First-principles data

When a parallel bilayer of InSe in AbbA AbbA stacking (at -4% biaxial strain, sites lettered from the bottom, anions in capitals) is calculated with HSE06-D3(BJ) on r2SCAN+rVV10 geometries (remark: not checked against measurements; sensitive to the layer spacing, which this method didn't relax), the E − E(AbbA BccB) is 117.17 meV per unit cell.